Task: estimate the PBEsol+DMFT result for Fe₅Ni [#123] (remark: not the ground state).
Answer: maximum PM-phase persistent d-shell moment 1.925 μB and largest equal-time local magnetic moment of any d shell 2.443 μB

Q: What does PBEsol+DMFT give for VCo₅ [#65]?
A: The maximum PM-phase persistent d-shell moment is 0.501 μB, the largest equal-time local magnetic moment of any d shell is 1.880 μB and the quasiparticle mass renormalisation is 1.799.

Task: estimate the PBEsol+DMFT result for NiO₂F₂ [#2].
Answer: maximum PM-phase persistent d-shell moment 0.000 μB and largest equal-time local magnetic moment of any d shell 1.328 μB

Q: What does PBEsol+DMFT give for MoRuAu [#42]?
A: The maximum PM-phase persistent d-shell moment is 0.235 μB, the largest equal-time local magnetic moment of any d shell is 1.793 μB and the quasiparticle mass renormalisation is 1.262.